Simulation summary

Br3Li6N in I4/m, uniaxial [100] strain of -1.5% by GGA-PBE -> calculated bandgap energy 2.26 eV